First-principles data

[DFT-r2SCAN] a-InGaZnO4 at a low density of 4.75 g/cm³, Zn atom (bonded to 4 O; 2.89 Å from the defect) at interstitial H (charge +1; as a hydroxyl; nearest metals In at 2.5 Å, In at 2.6 Å, In at 2.7 Å, Zn at 2.9 Å and Ga at 3.2 Å) (remark: such values missed their lab check; a learned potential made the glass): ⁶⁷Zn quadrupolar coupling constant C_Q = 33.5 MHz, η (EFG) = 0.39